Compound  Symmetry  Case  lab value  Theory  Remark  Hole effective mass (harmonic mean over directions) [m₀]
trigonal TiO$_{2}$  P3$_{2}$21  +2.4% biaxial strain in the (0001) plane, other dimensions held  unstrained TiO2 (anatase, I41/amd): hole mass = 0.8 m_e  GFN1-xTB (tight binding)  doubtful  2.692